Computed values

Q: What does PBEsol give for β-Mn-type Mo3Al2C (+0.8% axial strain in the [111] direction)?
A: The volume is 13.3 Å³/atom.

Q: What does LDA give for CaZn2S3 (#12)?
A: The hole mass (harmonic mean over directions) is 0.500 m_e.

Q: What does PET-MAD-S 1.6 (machine-learned potential) give for SrCu2SnSb2 (P-3m1) (remark: without LO-TO splitting)?
A: The highest zone-center phonon frequency is 192 cm-1.

Task: estimate the HSE06 result for LaAgSe (#129).
Answer: density of states within about 0.2 eV of the Fermi level 0.151 states/eV per atom